DFT results

α-cristobalite SiO₂(101) slab with single (Q3) silanols at a coverage of 4.9 nm⁻², O atom (in a molecule with no bond to the surface; bonded to H and C; accepting 2 H bonds from O, donating an H bond to O) of intact adsorbed MeOH, coverage 0.61 per nm² | r2SCAN+rVV10 | O-H bond distance: 0.98 Å | O-C bond distance: 1.43 Å | length of the shortest hydrogen bond accepted from O (H to acceptor): 1.75 Å | H···acceptor distance of the hydrogen bond donated to O: 1.81 Å | z − z(top heavy atom of the adsorbate-free surface): 1.0 Å
hydroxylated α-Al₂O₃(0001) surface with 15.3 bridging OH groups per nm², O atom (in C2H6AlO3; bonded to H, O and Al; donating an H bond to O) of the adsorbed product of the step O-AlMe2* + O3 → O-AlMe(CH2-OOOH)* (earlier: AlMe3 monomer binds at O-H and loses Me as CH4), coverage 0.73 per nm² | r2SCAN+rVV10 (remark: the product may have lower forms) | O-H bond distance: 1.02 Å | r(O-O): 1.44 Å | O-Al bond distance: 2.13 Å | H···acceptor distance of the hydrogen bond donated to O: 1.59 Å | z − z(top heavy atom of the adsorbate-free surface): 2.2 Å